Calculated properties

NbPt$_{3}$S$_{8}$ (P$\bar{3}$m1) by BEEF-vdW (remark: doubtful: it relaxed to a cell whose proportions differ from the given one's by over 8%) => mean density of states in a window of roughly ±0.4 eV centred on E$_{F}$ 0.327 states/eV per atom, VRH shear modulus G 12.97 GPa, VRH-averaged elastic modulus E 33.70 GPa, C$_{11}$ 110.1 GPa, C$_{12}$ 46.03 GPa, C$_{13}$ 9.26 GPa
CaInBi2 (C2/m) by GGA-PBEsol => unit-cell parameter a 6.928 Å, lattice parameter b 6.996 Å, cell length c 4.686 Å, mass density 8.377 g cm⁻³, mean nearest-neighbor separation 3.392 Å, average nearest-neighbor distance around Ca (CN = 12) 3.426 Å